DFT results

Task: estimate the DFT-r2SCAN result for YLuH2O2S2 (Pm).
Answer: directionally averaged hole effective mass (harmonic mean) 1.004 m₀, Hill-averaged shear modulus G_H 36.02 GPa, aggregate Young's modulus Y (VRH) 93.59 GPa, energy of mixing ΔE_mix (reference states: YHOS and LuHOS, both in space group P21/m) 1.444 meV/atom, ν (Hill average) 0.299 and polycrystalline P-wave velocity 5.019 km s⁻¹

Task: estimate the DFT-PBEsol result for Rb5AgAs2 (R-3m).
Answer: directionally averaged hole effective mass (harmonic mean) 1.081 m₀, Hill-averaged shear modulus G_H 6.76 GPa, aggregate Young's modulus Y (VRH) 17.89 GPa, elastic stiffness coefficient c11 30.07 GPa and elastic stiffness coefficient c12 15.27 GPa

Task: estimate the DFT (LDA) result for orthorhombic Hg2S5Zn3 (Imm2).
Answer: directionally averaged hole effective mass (harmonic mean) 0.638 m₀

Task: estimate the rVV10 result for an ultrathin sheet of rhombohedral AlInSe3 (R3m) (1 layer).
Answer: directionally averaged hole effective mass (harmonic mean) 0.501 m₀

Task: estimate the v2-sregTM result for Hf7Ti5N16 (Pm).
Answer: directionally averaged hole effective mass (harmonic mean) 0.757 m₀

Q: What does rVV10 give for monoclinic Mo3S3SeTe2 (Cm)?
A: The directionally averaged hole effective mass (harmonic mean) is 1.030 m₀, the Hill-averaged shear modulus G_H is 27.77 GPa, the aggregate Young's modulus Y (VRH) is 69.89 GPa and the ν (Hill average) is 0.259.

Task: estimate the DFT-PBEsol result for monoclinic Lu4Na4S3Se5 (Cm).
Answer: directionally averaged hole effective mass (harmonic mean) 0.397 m₀ and energy of mixing ΔE_mix (reference states: NaLuSe2 and NaLuS2, both in space group R-3m) 8.695 meV/atom

Task: estimate the DFT-r2SCAN result for MgZnSe2 (Pm).
Answer: directionally averaged hole effective mass (harmonic mean) 0.442 m₀

Task: estimate the DFT-r2SCAN result for orthorhombic Cd3Hg2S4Te (Imm2) (remark: doubtful: the gap is so narrow that the bands may be inverted).
Answer: directionally averaged hole effective mass (harmonic mean) 0.155 m₀

Task: estimate the DFT-PBEsol result for monoclinic Mg5S4Se2Sr (C2).
Answer: directionally averaged hole effective mass (harmonic mean) 0.479 m₀ and energy of mixing ΔE_mix (reference states: SrMg5Se6 and SrMg5S6, both in space group C2/m) 10.03 meV/atom

Q: What does DFT-PBEsol give for tetragonal Al4AsBiP2 (I-4)?
A: The directionally averaged hole effective mass (harmonic mean) is 0.238 m₀, the Hill-averaged shear modulus G_H is 37.19 GPa, the aggregate Young's modulus Y (VRH) is 94.77 GPa, the highest Γ-point phonon frequency of the simulation cell is 419.0 1/cm, the energy of mixing ΔE_mix (reference states: Al2PBi and Al2PAs, both in space group I-42d) is 21.73 meV/atom and the ν (Hill average) is 0.274.

Task: estimate the rVV10 result for an ultrathin sheet of orthorhombic HRhS2 (Pmn21) (2 layers).
Answer: directionally averaged hole effective mass (harmonic mean) 1.280 m₀

Task: estimate the MVS result for monoclinic AgIn2NaS6Zn2 (Pm).
Answer: directionally averaged hole effective mass (harmonic mean) 0.788 m₀

Q: What does DFT-r2SCAN give for Rb2CaSn2Se4 (C2/m) (remark: doubtful)?
A: The directionally averaged hole effective mass (harmonic mean) is 0.594 m₀.

Q: What does r2SCAN+D3(BJ)-ATM give for monoclinic LaNa2S4Sb (P2/m)?
A: The directionally averaged hole effective mass (harmonic mean) is 0.517 m₀.

Task: estimate the GLLB-SC result for orthorhombic HgSe2Tl2 (Pbam).
Answer: directionally averaged hole effective mass (harmonic mean) 1.440 m₀

Task: estimate the DFT-r2SCAN result for orthorhombic Ag2SSe2Si (Cmc21).
Answer: directionally averaged hole effective mass (harmonic mean) 0.917 m₀

Q: What does DFT-r2SCAN give for orthorhombic Ba2CaGe2Mg (Pmc21)?
A: The directionally averaged hole effective mass (harmonic mean) is 0.507 m₀ and the energy of mixing ΔE_mix (reference states: BaCaGe and BaMgGe, both in space group Pnma) is 9.175 meV/atom.

Task: estimate the rev-vdW-DF2 result for monoclinic Pb4Se3Sn4Te5 (Cm).
Answer: directionally averaged hole effective mass (harmonic mean) 0.138 m₀

Task: estimate the rVV10 result for an ultrathin sheet of rhombohedral C2CaF6O6S2 (R-3) (2 layers) (remark: doubtful).
Answer: directionally averaged hole effective mass (harmonic mean) 3.516 m₀

Task: estimate the vdW-DF3-opt1 result for orthorhombic GeSSe3Zr (Cmc21).
Answer: directionally averaged hole effective mass (harmonic mean) 0.548 m₀

Q: What does r2SCAN+D4 give for monoclinic CaRb2S2Se2Zn2 (Cm) (remark: doubtful)?
A: The directionally averaged hole effective mass (harmonic mean) is 0.871 m₀.

Task: estimate the DFT-PBEsol result for monoclinic As2Ba2In2P2Sr (Cm) (remark: doubtful: the gap is so narrow that the bands may be inverted).
Answer: directionally averaged hole effective mass (harmonic mean) 0.531 m₀

Task: estimate the DFT-r2SCAN result for monoclinic Br2InRb (C2/c).
Answer: directionally averaged hole effective mass (harmonic mean) 0.618 m₀